DFT (PBEsol) gives β-cristobalite SiO2 [I-42d, #122] a polycrystalline shear modulus in the Voigt-Reuss-Hill approximation of 28.29 GPa, a VRH-averaged elastic modulus E of 59.03 GPa, an elastic stiffness constant C11 of 81.86 GPa, an elastic stiffness constant C12 of -41.90 GPa, an elastic stiffness constant C13 of 12.91 GPa and an elastic stiffness constant C33 of 82.18 GPa. Measurements on SiO2 (amorphous, vitreous silica) find a shear modulus of 31.3 GPa. Measurements on SiO2 (amorphous, vitreous) find a Young's modulus of 73 GPa (298 K).
PET-OMat-S (machine-learned potential) predicts that In2AsPSe6Te2 [P1, #1] has a polycrystalline shear modulus in the Voigt-Reuss-Hill approximation of 6.95 GPa, a VRH-averaged elastic modulus E of 17.62 GPa, a ν_VRH of 0.268, a longitudinal wave speed c_L in a polycrystal of 2.190 km s⁻¹, a v_t (polycrystal) of 1.232 km s⁻¹ and a Debye temperature (elastic) of 128.3 K.
DFT (PBEsol) predicts that rhombohedral AlF3 has a polycrystalline shear modulus in the Voigt-Reuss-Hill approximation of 62.45 GPa, a VRH-averaged elastic modulus E of 123.4 GPa, an elastic stiffness constant C11 of 109.8 GPa, an elastic stiffness constant C12 of -41.81 GPa, an elastic stiffness constant C13 of 28.61 GPa and an elastic stiffness constant C33 of 169.0 GPa.
PET-OMAD-S (machine-learned potential) predicts that Nb5VSn2 [P-4m2] (remark: doubtful: the cell is unstable against strain in DFT) has a polycrystalline shear modulus in the Voigt-Reuss-Hill approximation of 47.40 GPa, a VRH-averaged elastic modulus E of 129.0 GPa, an elastic stiffness constant C11 of 236.4 GPa, an elastic stiffness constant C12 of 117.7 GPa, an elastic stiffness constant C13 of 106.0 GPa and an elastic stiffness constant C33 of 253.3 GPa.
MACE-MPA-0 (machine-learned potential) gives Y3FeNi2 [P4/mmm, #123] a polycrystalline shear modulus in the Voigt-Reuss-Hill approximation of 31.29 GPa, a VRH-averaged elastic modulus E of 81.40 GPa, an elastic stiffness constant C11 of 121.8 GPa, an elastic stiffness constant C12 of 38.89 GPa, an elastic stiffness constant C13 of 38.64 GPa and an elastic stiffness constant C33 of 137.7 GPa.
PET-OMAD-S (machine-learned potential) predicts that Mo4N3 [Cmmm, #65] has a polycrystalline shear modulus in the Voigt-Reuss-Hill approximation of 151.5 GPa, a VRH-averaged elastic modulus E of 395.0 GPa, a ν_VRH of 0.303, a longitudinal wave speed c_L in a polycrystal of 7.506 km s⁻¹, a v_t (polycrystal) of 3.988 km s⁻¹ and a Debye temperature (elastic) of 603.9 K.
PET-MAD-S 1.6 (machine-learned potential) gives Rh8CuAu [P4/m] a polycrystalline shear modulus in the Voigt-Reuss-Hill approximation of 104.9 GPa, a VRH-averaged elastic modulus E of 272.1 GPa, a highest zone-center phonon frequency of the computed cell of 222.7 cm⁻¹, a mixing enthalpy with respect to I4/m Rh4Cu and I4/m Rh4Au of 0.236 meV per atom, a ν_VRH of 0.296 and a longitudinal wave speed c_L in a polycrystal of 5.298 km s⁻¹.
DFT (PBEsol) gives K2ScSbTeS3 [Pm] a polycrystalline shear modulus in the Voigt-Reuss-Hill approximation of 22.85 GPa, a VRH-averaged elastic modulus E of 57.45 GPa, a highest zone-center phonon frequency of the computed cell of 280.4 cm⁻¹, a mixing enthalpy with respect to P2/m K2ScSbTe4 and P2/m K2ScSbS4 of 36.42 meV per atom, a ν_VRH of 0.257 and a longitudinal wave speed c_L in a polycrystal of 4.341 km s⁻¹.
SevenNet-0 (machine-learned potential) predicts that TaNb3CN3 [P3m1, #156] has a polycrystalline shear modulus in the Voigt-Reuss-Hill approximation of 25.69 GPa, a VRH-averaged elastic modulus E of 74.16 GPa, an elastic stiffness constant C11 of 251.7 GPa, an elastic stiffness constant C12 of 179.5 GPa, an elastic stiffness constant C13 of 202.9 GPa and an elastic stiffness constant C33 of 333.6 GPa.
PET-OMAD-S (machine-learned potential) gives Sn3Ge3SiC [Pm] a polycrystalline shear modulus in the Voigt-Reuss-Hill approximation of 15.34 GPa, a VRH-averaged elastic modulus E of 39.75 GPa, a highest zone-center phonon frequency of the computed cell of 782.3 cm⁻¹, a ν_VRH of 0.295, a longitudinal wave speed c_L in a polycrystal of 3.125 km s⁻¹ and a v_t (polycrystal) of 1.684 km s⁻¹.
MACE-MPA-0 (machine-learned potential) gives WNi2Al [P4/mmm, #123] a polycrystalline shear modulus in the Voigt-Reuss-Hill approximation of 96.14 GPa, a VRH-averaged elastic modulus E of 253.4 GPa, an elastic stiffness constant C11 of 324.5 GPa, an elastic stiffness constant C12 of 174.7 GPa, an elastic stiffness constant C13 of 193.9 GPa and an elastic stiffness constant C33 of 311.4 GPa.
DFT (PBEsol) gives Mg2Hg2S3Se [R3m, #160] a polycrystalline shear modulus in the Voigt-Reuss-Hill approximation of 15.73 GPa, a VRH-averaged elastic modulus E of 43.10 GPa, an elastic stiffness constant C11 of 84.20 GPa, an elastic stiffness constant C12 of 46.12 GPa and an elastic stiffness constant C13 of 38.56 GPa.
PET-MAD-S 1.6 (machine-learned potential) gives BaRaCaWO6 [F-43m, #216] a polycrystalline shear modulus in the Voigt-Reuss-Hill approximation of 53.72 GPa, a VRH-averaged elastic modulus E of 137.9 GPa, an elastic stiffness constant C11 of 209.8 GPa, an elastic stiffness constant C12 of 54.37 GPa, an elastic stiffness constant C44 of 41.80 GPa and a ν_VRH of 0.283.
MACE-MPA-0 (machine-learned potential) predicts that SrCaAgBi [F-43m, #216] has a polycrystalline shear modulus in the Voigt-Reuss-Hill approximation of 13.12 GPa, a VRH-averaged elastic modulus E of 34.37 GPa, an elastic stiffness constant C11 of 52.91 GPa, an elastic stiffness constant C12 of 18.82 GPa, an elastic stiffness constant C44 of 11.00 GPa and a ν_VRH of 0.310.
PET-OMat-S (machine-learned potential) predicts that InAlS3 [R3c, #161] has a polycrystalline shear modulus in the Voigt-Reuss-Hill approximation of 34.67 GPa, a VRH-averaged elastic modulus E of 90.81 GPa, an elastic stiffness constant C11 of 138.1 GPa, an elastic stiffness constant C12 of 65.83 GPa, an elastic stiffness constant C13 of 46.13 GPa and an elastic stiffness constant C33 of 126.3 GPa.
SevenNet-0+D3(BJ) (machine-learned potential) gives HfTi3Se8 [P1] (remark: doubtful: it relaxed to a cell whose proportions differ from the given one's by over 8%) a polycrystalline shear modulus in the Voigt-Reuss-Hill approximation of 22.28 GPa, a VRH-averaged elastic modulus E of 59.53 GPa, a highest zone-center phonon frequency of the computed cell of 243.8 cm⁻¹, a mixing enthalpy with respect to P21/c HfSe2 and P21/c TiSe2 of 7.606 meV per atom, a ν_VRH of 0.336 and a longitudinal wave speed c_L in a polycrystal of 3.722 km s⁻¹.
DFT (PBEsol) gives BaCaBiF [P4/nmm, #129] a polycrystalline shear modulus in the Voigt-Reuss-Hill approximation of 16.44 GPa, a VRH-averaged elastic modulus E of 42.39 GPa, an elastic stiffness constant C11 of 57.75 GPa, an elastic stiffness constant C12 of 21.87 GPa and an elastic stiffness constant C13 of 25.10 GPa.
PET-OMat-S (machine-learned potential) gives CdLaAuGa [F-43m] a polycrystalline shear modulus in the Voigt-Reuss-Hill approximation of 13.56 GPa, a VRH-averaged elastic modulus E of 37.87 GPa, an elastic stiffness constant C11 of 77.79 GPa, an elastic stiffness constant C12 of 51.95 GPa, an elastic stiffness constant C44 of 14.01 GPa and a ν_VRH of 0.396.
PET-OMat-S (machine-learned potential) predicts that Ti5Co [P4/mmm] has a polycrystalline shear modulus in the Voigt-Reuss-Hill approximation of 44.79 GPa, a VRH-averaged elastic modulus E of 119.1 GPa, an elastic stiffness constant C11 of 185.7 GPa, an elastic stiffness constant C12 of 76.42 GPa, an elastic stiffness constant C13 of 91.37 GPa and an elastic stiffness constant C33 of 156.2 GPa.
PET-OMAD-S (machine-learned potential) predicts that CaSn2Se3 [P-3m1, #164] has a polycrystalline shear modulus in the Voigt-Reuss-Hill approximation of 27.04 GPa, a VRH-averaged elastic modulus E of 69.48 GPa, an elastic stiffness constant C11 of 86.13 GPa, an elastic stiffness constant C12 of 29.19 GPa, an elastic stiffness constant C13 of 44.16 GPa and an elastic stiffness constant C33 of 76.56 GPa.
DFT (PBEsol) gives AgCoSeS [Cm] a polycrystalline shear modulus in the Voigt-Reuss-Hill approximation of 24.23 GPa, a VRH-averaged elastic modulus E of 67.01 GPa, a highest zone-center phonon frequency of the computed cell of 387.4 cm⁻¹, a ν_VRH of 0.383, a longitudinal wave speed c_L in a polycrystal of 4.450 km s⁻¹ and a v_t (polycrystal) of 1.938 km s⁻¹.
MACE-MPA-0 (machine-learned potential) gives Cd2Hg2ZnSTe4 [Cm] a polycrystalline shear modulus in the Voigt-Reuss-Hill approximation of 14.65 GPa, a VRH-averaged elastic modulus E of 38.83 GPa, a highest zone-center phonon frequency of the computed cell of 246.6 cm⁻¹, a mixing enthalpy with respect to Cm Cd4ZnSTe4 and Cm Hg4ZnSTe4 of 4.586 meV per atom, a ν_VRH of 0.326 and a longitudinal wave speed c_L in a polycrystal of 3.026 km s⁻¹.
PET-MAD-S 1.6 (machine-learned potential) gives Pd3Si [C2/m, #12] a polycrystalline shear modulus in the Voigt-Reuss-Hill approximation of 46.50 GPa, a VRH-averaged elastic modulus E of 126.3 GPa, a highest zone-center phonon frequency of the computed cell of 358.6 cm⁻¹, a ν_VRH of 0.358, a longitudinal wave speed c_L in a polycrystal of 4.596 km s⁻¹ and a v_t (polycrystal) of 2.158 km s⁻¹.
PET-OMat-S (machine-learned potential) gives Zn3HgSe2STe [Pm, #6] a polycrystalline shear modulus in the Voigt-Reuss-Hill approximation of 21.65 GPa, a VRH-averaged elastic modulus E of 56.62 GPa, a highest zone-center phonon frequency of the computed cell of 244.2 cm⁻¹, a mixing enthalpy with respect to Pm Hg4Se2STe and Pm Zn4Se2STe of 21.63 meV per atom, a ν_VRH of 0.308 and a longitudinal wave speed c_L in a polycrystal of 3.688 km s⁻¹.